Computed values

Crystal & Space group & Theory & Formation energy per atom [eV atom⁻¹] \\
\hline
CrSnF$_7$ & C2/c & r²SCAN+U+rVV10 & -2.82 \\